First-principles data

## Ga2Al2NP3 (space group Cm)
PBEsol results
ΔEf: -0.51 eV atom⁻¹

## Sb3AsS3 (space group P21/m)
PBEsol results
mean first-shell distance at the Sb site: 2.872 angstrom

## PuF3 (space group P63/mmc)
PBEsol+SOC results
largest on-site spin moment: 4.640 Bohr magnetons
maximum magnitude of the site-projected orbital moment: 2.611 Bohr magnetons

## CuFeS2 (space group I-4), +4.5% uniaxial strain along [001], other dimensions held
PBEsol results
remark: doubtful
energy relative to the unstrained structure: 10.17 meV/atom